DFT results

compound	space group	system	functional	density of states N(E) averaged over approximately E<sub>F</sub> ± 0.2 eV [states/eV per atom]
Ti<sub>6</sub>AuAs<sub>2</sub>(10-10) slab	#189	slab thickness = 6.1 Å	DFT-HSE06	0.887
MoPd<sub>2</sub>(0001) slab	#166	slab thickness = 13.5 Å	rVV10	1.138